DFT results

pristine InP(110), surface In atom (bonded to 3 P, and to O of the adsorbate; 2.5 Å below the adsorbate-free surface's top heavy atom) beside intact adsorbed O2, at a coverage of 0.68/nm² by r²SCAN+rVV10 (remark: a bond of the surface opens) => shortest In-P bond distance 2.51 Å, longest In–P bond length 2.54 Å, r(In_surf–O_ads) 2.14 Å